DFT results

crystal, space group, method, result
Sc8Ru2LiZn, I4/mmm, DFT-PBEsol, formation enthalpy -0.23 eV/atom
trigonal Ta₅W₄, P3̄m1, DFT-PBEsol, ρ 18.16 g/cc; mean distance to the closest neighbouring atom 2.731 Å; cell parameter a 4.561 Å; c 8.328 Å; mean distance d_avg of the 8 nearest atoms from the Ta site 2.797 Å